DFT-PBEsol gives TaIrCu2 (#123) an elastic stiffness coefficient c13 of 184.8 GPa, an elastic stiffness coefficient c33 of 237.0 GPa, an elastic stiffness coefficient c44 of 80.70 GPa, a ν_VRH of 0.382, a vL (polycrystal) of 4.479 km/s and a polycrystalline shear wave velocity of 1.956 km/s.
PET-OMat-S (machine-learned potential) gives InAl2P3 (#156) an atomic volume of 23 Å^3/atom.
PET-OMAD-S (machine-learned potential) predicts that NbMo (Pm-3m) has an incompressibility of 201 GPa.
DFT-PBEsol gives ZrNbSi (P3m1) an elastic stiffness coefficient c13 of 103.7 GPa, an elastic stiffness coefficient c33 of 220.7 GPa, an elastic stiffness coefficient c44 of 60.57 GPa, a polarization-averaged intraband plasma energy of 4.442 eV, an ab-plane unscreened plasma frequency of 4.841 eV and a ħω_p,c of 3.509 eV.